Computed values

[r²SCAN+SOC] Sr₃BO₃P in No. 194, conduction electrons: 900 K Seebeck coefficient when doped to 1e+18 carriers per cubic centimeter = -737 uV/K, 900 K Seebeck coefficient when doped to 1e+19 carriers per cubic centimeter = -540 uV/K, 900 K Seebeck coefficient when doped to 1e+20 carriers per cubic centimeter = -349 uV/K, 900 K Seebeck coefficient when doped to 1e+21 carriers per cubic centimeter = -181 uV/K
[r²SCAN] ScLiP₂O₇ in No. 4: √⟨u_a²⟩ of P at 298 K = 0.074 Å, root mean square displacement (RMSD) of P along the crystallographic b axis at 298 K = 0.076 Å, rms vibrational amplitude of phosphorus in the c direction at 298 K = 0.075 Å, √⟨u_a²⟩ of O at 298 K = 0.101 Å, root mean square displacement (RMSD) of O along the crystallographic b axis at 298 K = 0.096 Å, rms vibrational amplitude of oxygen in the c direction at 298 K = 0.103 Å
[r²SCAN+SOC] Ca2Bi2O2Se3 in C2/m (remark: The undoped crystal's own electrons and holes change the coefficient by 10 μV/K or more up to 10¹⁸ per cm³ at 900 K, and the second set's often at heavier doping and lower temperature too. Those values hang on the gap, and on giving electrons and holes the same relaxation time. r2SCAN usually makes a gap too narrow. HSE06 gives these bands a gap of 0.97 eV): Seebeck coefficient along the maximum-conductivity direction at zero doping and T = 600 K = 313 uV/K, Seebeck coefficient along the maximum-conductivity direction at zero doping and T = 900 K = 245 uV/K, S (undoped, second-best conducting axis, 600 K) = -128 uV/K, S (undoped, second-best conducting axis, 900 K) = -35 uV/K, S (undoped, third-best conducting axis, 600 K) = 550 uV/K, S (undoped, third-best conducting axis, 900 K) = 424 uV/K
[r²SCAN+rVV10] ZrOTe in No. 129, absolute temperature 300 K: 100 × F_cubic/F_harmonic at classical thermal displacements = 15, percent of heat-carrying phonon scattering due to four-phonon processes = 4, Wigner coherence term as a percentage of total κL = 1
[r²SCAN] Zr₂La₂O₅Se₂ in No. 139: specific heat cv at 298 K = 0.335 J g⁻¹ K⁻¹
[r²SCAN] Zn₂Sr₂O₂SeS in No. 156, absolute temperature 300 K: a-axis lattice thermal conductivity of a single 100 nm grain = 3.8 W/(m·K), lattice thermal conductivity along the b axis within a single 100 nm grain = 3.8 W/(m·K), single-grain lattice thermal conductivity κl (c axis, 100 nm grain) = 1.9 W/(m·K)
[r²SCAN+SOC] PdK₂As₂ in No. 63, holes in the valence band (remark: The undoped crystal's own electrons and holes change the coefficient by 10 μV/K or more up to 10¹⁸ per cm³ at 600 K and up to 10¹⁹ at 900 K, and the second set's often at heavier doping and lower temperature too. Those values hang on the gap, and on giving electrons and holes the same relaxation time. r2SCAN usually makes a gap too narrow. HSE06 gives these bands a gap of 1.53 eV): peak relaxation-time-normalized power factor at room temperature = 24 ×10¹⁰ W/(m K² s), peak relaxation-time-normalized power factor at 600 K = 34 ×10¹⁰ W/(m K² s), peak relaxation-time-normalized power factor at 900 K = 40 ×10¹⁰ W/(m K² s)
[r²SCAN+U and HSE06] FeLiSe₄O₁₀ in No. 30: frequency of the most intense IR-active phonon = 702 cm^-1, integrated IR intensity (strongest peak) = 2415 km/mol, combined IR intensity of all vibrational modes = 13376 km/mol, largest ωLO among the polar modes = 911 cm^-1
[HSE06+SOC] SrHBr in No. 129, holes in the valence band: maximum power factor per unit relaxation time (PF/τ) for Seebeck magnitudes ≥ 100 μV/K at room temperature = 5.0 ×10¹⁰ W/(m K² s)
[r²SCAN and r²SCAN+rVV10] SrCa3Se4 in Cmmm: static relative permittivity = 10.8
[r²SCAN] cubic SrSnO3 in Pm-3m (remark: has imaginary modes): min. phonon freq. (imag. as negative) = -169 cm^-1, maximum phonon frequency = 831 cm^-1, maximum longitudinal phonon frequency at the Gamma point = 796 cm^-1
[r²SCAN+rVV10] AgAlSnSe4 in I-4: volume per atom = 26.7 Å³/atom